First-principles data

Within r2SCAN with HSE06 band edges, a Mn interstitial in monoclinic zirconium(IV) oxide (remark: a lower state may be missing; a charge may not be stable; a further charge may be stable) is found to have a lowest stable charge of -2 e.
Within HSE06 on r2SCAN geometries, an In atom (bonded to 6 O; 3.98 Å from the defect) at an O vacancy (charge +2; the missing O was bonded to 1 Ga and 2 Zn; nearest metals Zn at 1.9 Å, Zn at 2.0 Å, Ga at 2.2 Å, Zn at 3.3 Å and Ga at 3.5 Å) in amorphous InGaZnO4 of low density (5.24 g/cm³) (remark: such values missed their lab check, which had only other elements; a learned potential made the glass) is found to have a quadrupole coupling C_Q of ¹¹⁵In of 200 MHz.
the reaction Mo((CH3)3CNH)(NH3)* → Mo((CH3)3CNH2)(NH2)* on Mo/N-terminated β-Mo2N(001) was studied in optB88-vdW//rev-vdW-DF2 (remark: this method puts whole depositions too far uphill), where its reaction energy (each species adsorbed separately) equals -0.09 eV.
Within r2SCAN+rVV10, HNEt2 adsorbed on hydroxylated anatase TiO2(001), with 4.7 terminal OH per nm² (intact molecule, surface coverage 0.78 nm^-2) (remark: not checked against measurements; the real surface's reconstruction is left out; at best metastable, as a reacted form is lower in r2SCAN+rVV10) is found to have an adsorption energy (negative if bound) of -1.17 eV.
The reaction O-H* + HfCl4 → O-HfCl3* + HCl at a full inhibitor layer of methanesulfonic acid (bound by MeSO3H + OH* → CH3SO3* + H2O; 3.4 per nm²) on amorphous SiO₂ surface with an OH density of 4.1 nm⁻² (slab cell with a surface area of 1.45 nm²) was studied in r2SCAN+rVV10 (remark: one patch of a glass that a learned potential made; the slab has a lower form), where its Bader charge of the reacting O atom at the transition state equals -1.54 e, its Bader charge of the reacting H atom at the transition state equals 0.40 e, its Bader charge of the reacting Hf atom at the transition state equals 2.55 e and its Bader charge of the reacting Cl atom at the transition state equals -0.38 e.
gaseous PbOF⁻ (singlet, anion of: fluorooxolead) was studied in ωB97X-D3(BJ), where its zero-point energy equals 0.080 eV.
wurtzite Ga₀.₇₅Sc₀.₂₅N containing 50 at.% aluminum relative to total cations (cell and ions relaxed to zero stress, one Al₂₄Sc₁₂Ga₁₂N₄₈ SQS cell, single ferroelectric domain) was studied in LDA (remark: not checked against measurements), where its elastic constant C11 equals 319 GPa, its elastic constant C12 equals 153 GPa, its elastic constant C13 equals 131 GPa, its elastic constant C33 equals 247 GPa and its elastic constant C44 equals 92 GPa.
Within HSE06 ΔSCF on r2SCAN+rVV10 geometries, a C atom (bonded to 3 H and N; one of 2 alike) of intact adsorbed 1,3-dimethylimidazol-2-ylidene on Si(100)-(2×1), with one Cl on each dimer atom (coverage 0.85 per nm²) (remark: not checked against measurements; a bond of the surface opens) is found to have a core-level C 1s binding-energy shift (relative to C bonded to 3 H and N in gaseous IMe) of -0.34 eV.
Within LAK on r2SCAN geometries, an In atom (bonded to 6 O at 2.15 to 2.25 Å) in amorphous In-Ga-Zn-O (In:Ga:Zn = 4:1:1) (defect-free quenched configuration #4) (remark: such values missed their lab check, which had only other elements; a learned potential made the glass) is found to have a quadrupole coupling C_Q of ¹¹⁵In of -140 MHz.
Within r²SCAN, lithium metaniobate (LiNbO₃) in R3c (LiNbO₃-type, uniaxial compression along [0001], other stress components relaxed) is found to have a volume change (at 12% compressive strain) of -5.6 %, a volume change (at 14% compressive strain) of -6.8 % and a volume change (at 16% compressive strain) of -8.2 %.
Within r2SCAN+rVV10, the short-circuited TaN(111)/wz-ZnO(0001)/TaN(111) heterostructure with each electrode terminated by its Ta plane (8 cation layers thick, rock-salt TaN strained to match the film, single domain) (remark: not checked against measurements) is found to have a lower principal strain of the electrode to fit the film (positive if tensile) of 4.0 % and a higher principal strain of the electrode to fit the film (positive if tensile) of 4.0 %.
Within HSE06, beryllium- and tin-codoped wurtzite AlN, with 12.5% and 12.5% of cation sites occupied, respectively (zero stress, one Al₃₆Be₆Sn₆N₄₈ special quasirandom structure (SQS)) (remark: not checked against measurements) is found to have a lattice constant a of 3.125 Å and a lattice constant c of 4.996 Å.
substitutional defect Pt_Mo in an unsupported 2H-MoS₂ sheet one monolayer thick was studied in r2SCAN+rVV10 with spin–orbit coupling (remark: such values missed their lab check), where its transition level above valence band (+2/+1) equals -0.69 eV, its transition level below conduction band (+2/+1) equals 2.42 eV, its transition level relative to the vacuum level (+2/+1) equals -6.81 eV, its transition level above valence band (-1/-2) equals 2.27 eV, its transition level below conduction band (-1/-2) equals -0.55 eV and its transition level relative to the vacuum level (-1/-2) equals -3.85 eV.
Within r2SCAN+rVV10, (cyclopentadienyl)tris(dimethylamido)hafnium adsorbed on a full inhibitor layer of acetylacetone (enol) (bound by Hacac → C5H7O2* + ½ H2; 2.5 per nm²) on bare (0001) face of ruthenium (slab cell with a surface area of 1.57 nm²) (remark: not checked against measurements) is found to have a molecular adsorption energy (negative if bound) of -1.03 eV.
The reaction SiH4(g) → SiH3* + H* (dissociative adsorption; SiH3 goes to the C atom and H to the Si atom) at an atom of a step's edge and a top atom bonded to it (bare Si and bare C) on 4H-SiC(0001̄) with single-bilayer steps and hydrogen passivation everywhere but the reaction site (lateral cell area of 2.62 nm²) was studied in transition-state theory on RPBE//r2SCAN+rVV10 (remark: r2SCAN+rVV10 missed its lab check on barriers), where its log10 of the rate of crossing the barrier in s⁻¹ (from the gas at 1 Torr, per free site, 1100 °C) equals 0.9, its log10 of the rate of crossing the barrier in s⁻¹ (from the gas at 1 Torr, per free site, 1350 °C) equals 1.2 and its log10 of the rate of crossing the barrier in s⁻¹ (from the gas at 1 Torr, per free site, 1600 °C) equals 1.5.
Within rev-vdW-DF2//r2SCAN+rVV10, the reaction O-H* + MoO2Cl2 → O-MoO2Cl* + HCl at a full inhibitor layer of bis(dimethylamino)dimethylsilane (bound by SiMe2(NMe2)2 + H* → SiC4H12N* + C2H7N; 2.0 per nm²) on β-Si₃N₄(0001) with 6.0 × 10¹⁴ cm⁻² OH and 6.0 × 10¹⁴ cm⁻² NH (slab cell with a surface area of 1.50 nm²) (remark: not checked against measurements; an unconfirmed saddle; the slab has a lower form) is found to have a transition-state energy (relative to the separated reactants) of 1.26 eV and an activation barrier (from the adsorbed state) of 1.79 eV.
Within HSE06 on r2SCAN geometries, an O atom (bonded to 3 In and 1 Zn at 1.99 to 2.26 Å) in amorphous In-Ga-Zn-O (In:Ga:Zn = 5:1:6) (defect-free quenched configuration #2) (remark: such values missed their lab check; a learned potential made the glass) is found to have a quadrupole coupling C_Q of ¹⁷O of 3.35 MHz.
An In atom (bonded to 6 O at 2.12 to 2.45 Å) in non-crystalline In-Zn oxide of metal composition In:Zn = 1:1 (defect-free quenched configuration #1) was studied in LAK on r2SCAN geometries (remark: such values missed their lab check, which had only other elements; a learned potential made the glass), where its quadrupole coupling C_Q of ¹¹⁵In equals 123 MHz.
Within ωB97M-V//ωB97X-D3(BJ), the gas-phase ion-pair formation e⁻ + AsH(vinyl) → As(vinyl)⁺ + H⁻ + e⁻ (remark: not checked against measurements) is found to have a thermochemical threshold energy at 0 K of 10.34 eV.
Within r2SCAN-D4//ωB97X-D3(BJ), the CuH + F⁻ channel of DEA to gaseous CuHF (remark: not checked against measurements) is found to have a thermochemical threshold energy at 0 K of 0.23 eV.
the gas-phase reaction GeMe3(iPr) → GeHMe3 + propene was studied in PBE0-D3(BJ) (remark: not checked against measurements), where its activation enthalpy at 298 K (one step) equals 383.2 kJ/mol and its activation entropy at 298 K and 1 bar (one step) equals 2 J/(mol K).
Within PBEsol, gallium-doped Hf₀.₅Zr₀.₅O₂ in the polar Pca2_1 phase, Ga on 6.25% of cation sites with compensating V_O on 1.56% of O sites ((111) film, equibiaxial strain 0%, one SQS realization, cell contents Hf₁₅Zr₁₅Ga₂O₆₃) (remark: not checked against measurements) is found to have a mean static permittivity (at fixed strain) of 25.8, a static permittivity normal to the film (at fixed strain) of 26.7, a mean optical permittivity of 5.26, a static permittivity along the long axis a (at fixed strain) of 21.4, a static permittivity along b (at fixed strain) of 26.8 and a static permittivity along the polar axis c (at fixed strain) of 29.0.
A Zn atom (bonded to 4 O; 3.92 Å from the defect) at an O vacancy (charge +2; the missing O was bonded to 2 In and 2 Zn; nearest metals In at 2.0 Å, Zn at 2.4 Å, In at 2.5 Å, Zn at 3.2 Å and Zn at 3.3 Å) in amorphous In-Ga-Zn-O (In:Ga:Zn = 1:1:2) was studied in LAK on r2SCAN geometries (remark: such values missed their lab check; a learned potential made the glass; includes a lasting rearrangement of the glass), where its quadrupole coupling C_Q of ⁶⁷Zn equals -32.4 MHz.
Within CCSD(T)//ωB97X-D3(BJ), the gas-phase ion-pair formation e⁻ + CH3CF3 → CF3⁻ + CH3⁺ + e⁻ (parent molecule: 1,1,1-trifluoroethane) (remark: not checked against measurements) is found to have a thermochemical threshold energy at 0 K of 12.42 eV.
Within ωB97X-D3(BJ), gaseous SnCl3(OPh)⁺ (doublet, cation of: trichloro(phenoxo)tin) is found to have a zero-point energy of 2.687 eV.
A Na interstitial in α-gallium sesquioxide (μi = μi(pure element) for every species) was studied in HSE06 (remark: a lower state may be missing; not checked against measurements), where its formation energy with Fermi level in mid gap equals 0.70 eV, its most stable charge with Fermi level in mid gap equals 1 e and its formation energy with Fermi level at valence band top (charge +1) equals -1.62 eV.
Within LAK on r2SCAN geometries, a Zn atom (bonded to 3 O and 1 H; to 4 O without the defect; 1.67 Å from the defect) at interstitial H (charge -1; as H on metal; nearest metals Zn at 1.7 Å, Zn at 1.7 Å, In at 2.7 Å, In at 3.0 Å and Zn at 3.0 Å) in non-crystalline In-Zn oxide of metal composition In:Zn = 1:5 (remark: such values missed their lab check; a learned potential made the glass; usually not the lowest form at this charge) is found to have a quadrupole coupling C_Q of ⁶⁷Zn of 14.0 MHz.
Within DD-PBE0, interstitial fluorine in amorphous indium gallium zinc oxide (In:Ga:Zn = 1:3:2) (at a site where it rests at charge -1 as a fluoride ion, with F bonded to Zn at 2.04 Å, Ga at 2.20 Å, In at 2.51 Å, Fermi level at the conduction band minimum, against ½F2) (remark: a learned potential made the glass; not checked against measurements; one site in one model; includes a lasting rearrangement of the glass) is found to have a formation energy (charge -1) of -4.24 eV.
Within r2SCAN+rVV10, the InCl₃ adsorption complex on fully NH-terminated TiN(111), the NH sitting in the following N layer positions (intact molecule, surface coverage 1.08 nm^-2) (remark: not checked against measurements; an idealized termination; counts from the monomer, though the vapour can be largely dimers) is found to have an adsorption energy (negative if bound) of -1.89 eV.
Zr at the Σ11 (332) symmetric tilt grain boundary about [11̄0] in bcc Mo (one impurity atom per 0.93 nm²) was studied in r²SCAN (remark: only its sign was checked against measurements), where its Rice-Wang change in the work of separation per solute atom (negative if embrittling) (solute left where the cleavage finds it) equals -0.03 eV and its change in the work of separation per area (solute left where the cleavage finds it) equals -0.01 J/m².
Within r²SCAN, interstitial oxygen in amorphous indium gallium zinc oxide (In:Ga:Zn = 1:2:1) (at a site where it rests at charge 0 as a peroxide ion, with O bonded to Zn at 2.04 Å, Zn at 2.04 Å, Zn at 2.05 Å, and O bonded to Ga at 2.01 Å, In at 2.20 Å) (remark: a learned potential made the glass; not checked against measurements, and a related check on crystals missed; one site in one model; includes a lasting rearrangement of the glass) is found to have a transition level above valence band (0/-2) of 0.63 eV.
Within HSE06 on r2SCAN geometries, a Ga atom (with a share of the trapped electrons; neighbours O at 1.95, 1.97, 1.99 and 2.17 Å; nearest metal Ga at 2.48 Å; 2.61 Å from the defect) at interstitial H (charge -1; as a hydroxyl; nearest metals Ga at 2.3 Å, Zn at 2.4 Å, Ga at 2.5 Å, Ga at 2.6 Å and Ga at 2.7 Å) in amorphous Ga-Zn oxide (Ga:Zn = 5:1) (remark: such values missed their lab check; a learned potential made the glass; metals trap two of the electrons, and in HSE06 such forms are almost never as stable as charge +1; includes a lasting rearrangement of the glass) is found to have a quadrupole coupling C_Q of ⁷¹Ga of 32.9 MHz and a field-gradient asymmetry η of 0.79.